When gaseous Ta(N(CH3)2)5 is calculated with PBE0-D3(BJ), the minimum Ta–N distance between the central atom and the ligands is 1.980 Å, the d_max(Ta-N), central Ta to ligand N is 2.039 Å, the IAO charge on the central Ta is 1.53 e and the QTAIM charge on the central Ta atom is 2.69 e.
We ran ωB97X-D3(BJ) on gaseous Ta(NtBu)(NEtMe)⁺ (doublet, rearranged, cation of: (tert-butylimido)(ethylmethylamido)tantalum) and found that its shortest Ta–N interatomic distance is 1.729 Å.